r2SCAN+rVV10 predicts that wurtzite Al0.67Sc0.33N(0001) sandwiched between short-circuited Ru(0001) electrodes (8 cation planes thick, ordered alloy with zigzag chains of the rarer cation, hcp Ru strained to fit the film, abrupt single-domain model, with 1 N added for each outermost cation at its top interface, polarized away from the top interface, planes counted from the interface that the polarization points away from) (remark: not checked against measurements) has an out-of-plane polar cation-anion offset in cation plane 1 of 0.40 Å, an out-of-plane polar cation-anion offset in cation plane 2 of 0.48 Å, an out-of-plane polar cation-anion offset in cation plane 3 of 0.48 Å, an out-of-plane polar cation-anion offset in cation plane 4 of 0.47 Å, an out-of-plane polar cation-anion offset in cation plane 5 of 0.47 Å and an out-of-plane polar cation-anion offset in cation plane 6 of 0.47 Å.

r2SCAN with half a core hole gives the O atom (of those within 4 Å) whose 1s level changes most at an O vacancy (charge +2) in a-InGaZnO (In:Ga:Zn = 3:1:1) (remark: such values missed their lab check; a learned potential made the glass; some sites aren't minima in HSE06; some sites include a lasting rearrangement of the glass) a shift of the onset of the O K-edge absorption (relative to the same atom without the defect, mean over 34 sites) of -0.15 eV, a shift of the onset of the O K-edge absorption (relative to the same atom without the defect, lowest of 34 sites) of -1.48 eV, a shift of the onset of the O K-edge absorption (relative to the same atom without the defect, highest of 34 sites) of 0.71 eV, a scatter (1σ) of the shift of the onset of the O K-edge absorption (over 34 sites) of 0.45 eV and a shift of the onset of the O K-edge absorption (relative to the same atom without the defect, mean over the 5 sites where it's bonded to 2 In, 1 Ga and 1 Zn) of -0.09 eV.

DD-RSH-CAM predicts that F on As's site in Al8SbAs7 in F-43m (an ordered alloy, on the 24g site with 4 Al neighbours at a mean 2.47 Å) has a transition level above valence band (+2/0) of 0.66 eV and a transition level below conduction band (+2/0) of 1.13 eV.

optB88-vdW//rev-vdW-DF2 gives an overlayer of C2H5 on Al-terminated NiAl(100) (1.0 nm² surface supercell) (remark: not checked against measurements) a mean formation energy per adsorbate (8.0 per nm², against CH4(g) and H2(g)) of 0.84 eV and a mean formation energy per adsorbate (9.0 per nm², against CH4(g) and H2(g)) of 1.00 eV.

r2SCAN+rVV10 predicts that the reaction Cl(g) → Cl(surface) on Cl/Co(0001) with 1.6 Cl atoms nm⁻² adsorbed on the originally clean surface (surface unit cell of 0.63 nm²) (remark: this method missed its lab check) has a mean reaction energy (from zero up to this coverage) of -4.00 eV.

HISS gives a vacancy of O next to a vacancy of O in α-Al2O3 in R-3c (net spin 1 μB at charge -1 and 0 μB at charge -2) (remark: such values missed their lab check) a relaxation energy (charge -1, from the geometry of charge -2) of 1.21 eV, a Huang Rhys factor (charge -1, from the geometry of charge -2) of 23, an effective phonon energy (charge -1, along the -1/-2 configuration coordinate) of 42 meV, a relaxation energy (charge -2, from the geometry of charge -1) of 1.22 eV, a Huang Rhys factor (charge -2, from the geometry of charge -1) of 22 and an effective phonon energy (charge -2, along the -1/-2 configuration coordinate) of 44 meV.

r2SCAN ΔSCF predicts that the Li_i–Ca_Ga pair in β-gallium oxide (charge 0, on the Ga site with 6 O at 1.94 to 2.07 Å, atom: O with 1 Li at 1.79 Å, 2 Ga at 1.83 to 1.95 Å and 1 Ca at 2.23 Å, 1.8 Å from the defect) (remark: such values missed their lab check) has a core-level O 1s binding-energy shift (relative to the same site in the perfect crystal) of -0.27 eV, a core-level O 1s binding-energy shift (relative to the mean over O's sites in the perfect crystal) of -0.49 eV, an initial-state part of the O 1s shift (relative to the same site in the perfect crystal) of -0.44 eV and a final-state (screening) part of the O 1s shift (relative to the same site in the perfect crystal) of 0.17 eV.

harmonic transition-state theory on RPBE//rev-vdW-DF2 predicts that Al(CH3)2Cl* → Al(CH3)2* + Cl* on Al/Co-terminated CoAl(110) with 6.6 preadsorbed CO per nm² (0.91 nm² surface supercell) (remark: any barrier to entering the layer is left out; may be too fast, as any rise to the separated fragments isn't counted) has a log10 of the reaction probability per collision from the gas (300 °C, if the layer doesn't block it) of -14.8.

r2SCAN+rVV10 gives vacancy-compensated La-doped Pca2₁ HfO2, La on 6.25% of cation sites and vacancies on 1.56% of O sites (ε = 0% (biaxial), (111) film, Hf30La2O63 SQS supercell, uniform P reversal along the tetragonal-mediated path) (remark: the tetragonal structure is distorted) a mean travel of the anions relative to the cations of 0.527 Å and an effective charge of an anion over its travel of -1.94 e.

r2SCAN+rVV10//rev-vdW-DF2 predicts that the reaction cyclo[C(O)CCH2CH2CHCCH2CH2]* → cyclo[C(O)CCHCH2CHCCH2CH2]* + H* on Pt(111) (remark: the same calculation in rev-vdW-DF2 missed its lab check) has an activation barrier from the adsorbed reactant of 0.42 eV.

rev-vdW-DF2 predicts that SiHI3 adsorbed on Ni-terminated δ-Ni2Si(100) (axes b < a < c) precovered with 15.3 Si per nm² (1.05 nm² surface supercell) has a net Bader charge on the adsorbate of 0.01 e, a work function change on adsorption of -0.38 eV and a highest harmonic wavenumber of the adsorbate of 2173 cm-1.

r2SCAN+rVV10 predicts that the reaction Ga(C2H5)3(g) → Ga(C2H5)2* + C2H5* (dissociative adsorption; Ga(C2H5)2 goes to the P atom and C2H5 to the In atom) at two bonded surface atoms (bare In and bare P) on clean InP(111)A-2×2 (1.80 nm² cell) (remark: this method missed its lab check on barriers) has an activation barrier (from the adsorbed state) of 0.11 eV, a transition-state energy (relative to the separated reactants) of -0.90 eV, a reverse barrier of 0.73 eV and an overall barrier (largest rise from any state to a later one) of 0.11 eV.

r2SCAN meta-GGA predicts that an O atom (bonded to 3 Ga; 3.11 Å from the defect) at an O vacancy holding two H (charge +2; as one H on metal and a hydroxyl; the missing O was bonded to 2 Ga and 2 Zn; nearest metals Ga at 1.7 Å, Ga at 2.3 Å, Zn at 2.4 Å, Zn at 2.5 Å and Ga at 3.5 Å) in amorphous GaZnO_x (Ga/Zn = 2/1) (remark: not checked against measurements; a learned potential made the glass; without the cell's charged background, about 0.2 eV higher per unit of positive charge; with the core hole its sign may differ) has an initial-state O 1s binding-energy shift (relative to its element's mean in the defect-free film) of -0.31 eV and an initial-state O 1s binding-energy shift (relative to the same atom without the defect) of 0.21 eV.

ωB97X-D3(BJ) gives MoO2Br2 + CH3SH → MoO2(CH3S)Br + HBr (gas-phase protonolysis) an activation entropy at 298 K and 1 bar (from separated reactants, singlet path) of -164.2 J/(mol K) and a zero-point contribution to the activation enthalpy (from separated reactants, singlet path) of -5.6 kJ/mol.

r2SCAN+rVV10 on r2SCAN geometries predicts that cleavage through a sheet of In on Si sites in the (111) plane of cobalt disilicide in Fm-3m, No. 225 (fluorite lattice, In sheet at 2.05 per nm² = 1 per 4 2D primitive cells, neutral cell, interplanar spacing at the cut 1.53 Å, Si termination on both cleaved faces) (remark: not checked against measurements) has a change in the rigid work of separation per In atom (from the pure crystal's) of -1.04 eV, a peak traction (in rigid separation, estimated at r2SCAN's peak opening) of 27.6 GPa and a relative change in the peak traction (from the pure crystal's, estimated at r2SCAN's peak opening) of -13.3 %.

r2SCAN meta-GGA gives InGaZnO4:B (R3m, 25% substitution on the Zn site, [B] = 3.1×10²¹ cm⁻³) (Ga/Zn layer-ordered crystal, periodic neutral dopants on C_s sites, pristine r2SCAN cell, no SOC) (remark: not checked against measurements; the host is distorted throughout the cell; another form is close in energy, and other methods may prefer it) a Fermi level above the conduction band edge of 1.894 eV.

ωB97M-V//r2SCAN+rVV10 predicts that CF adsorbed on bare monoclinic HfO2(-111) (coverage 0.76 per nm², reacted: split into C (on Hf and O) and F (on Hf), 1 C-F bond opened) (remark: not checked against measurements; other products may be lower) has a reactive adsorption energy from the gas (negative if exothermic) of -3.78 eV.

DFT (PBEsol) predicts that wurtzite GaN with Sr on 4.17% of the cation sites and Ge on 4.17% of the cation sites (stress-free, one quasi-random Ga44Sr2Ge2N48 cell) (remark: the same calculation in HSE06 missed its lab check) has a computed band gap (counting any defect levels) of 1.45 eV.

ωB97M-V/SMD//B3LYP-D4 gives the aqueous cleavage of the Sn-O bond of Sn(OH)F2-OSn(OH)3 (a cluster model of SnO2) by HF (3 further explicit waters, etchant at 1 mol/L, a path on which the metal first binds the new group) (remark: this method missed its lab check; the metal has fewer neighbors than in many solids, so may react far more easily than its film; the metal may hold too few waters; ωB97M-V's barriers on metals are below measured ones; forms with a further bridge, which can be much lower, were left out) a Gibbs energy barrier at 25 °C (largest rise from the reactants or any minimum reached first) of 63.4 kJ/mol and a log10 of the Eyring rate per bond in s⁻¹ (25 °C, 1 mol/L of etchant) of 1.7.

r2SCAN meta-GGA gives Nb solute at the Σ3 (111)[1-10] STGB in fcc Cu (site of lowest segregation energy, one solute atom per 0.66 nm²) a shortest Nb-Cu distance from the solute of 2.59 Å, a Bader charge of the Nb solute of 1.11 e and a Voronoi volume of the Nb solute of 12.3 Å³.

RPBE//rev-vdW-DF2 predicts that atomic H adsorbed on Ni/Si-terminated NiSi(111) precovered with 1.3 (EtCp) per nm² (1.54 nm² surface supercell) (remark: the same calculation in rev-vdW-DF2 missed its lab check on clean surfaces) has a formation energy (against H2(g)) of -0.58 eV.

rev-vdW-DF2 gives RuO4* on CsCl-structured RuSi(110), Ru/Si-terminated, precovered with 12.3 H nm⁻² (0.97 nm² surface supercell) (remark: the surface itself rearranges; the layer rearranges into a higher form than its reference, and a lower one may exist; an adsorbed state may be short-lived) a shortest bond from adsorbate Ru to surface Ru of 2.37 Å, a shortest bond from adsorbate Ru to surface Si of 2.89 Å, a shortest bond from adsorbate O to surface Si of 1.67 Å, a shortest bond from adsorbate O to surface Ru of 2.26 Å and a longest Ru-O bond length within the adsorbate of 2.09 Å.

r2SCAN meta-GGA predicts that InN in the P63mc structure containing 4.5×10²⁰ silicon impurities per cubic centimeter on 1.39% of the indium lattice positions (without spin-orbit coupling, periodic arrangement of neutral dopant atoms, undoped bulk r2SCAN cell dimensions) (remark: the same calculation in HSE06 missed its lab check) has a Fermi level above the valence band edge of 1.312 eV, a rise of the absorption edge of 1.347 eV, an optical effective mass of the electrons of 0.336 m_e and a unscreened plasma energy of 1.35 eV.

ωB97X-D3(BJ) predicts that the transition state of the gas-phase protolysis Rh(CH2CHCH2)(CO)2 + CH3CH2OH → Rh(CH3CH2O)(CO)2 + CH3CHCH2 (singlet path) has a magnitude of the imaginary frequency of 1180 cm-1 and a total Hirshfeld charge on the first reactant's atoms of 0.07 e.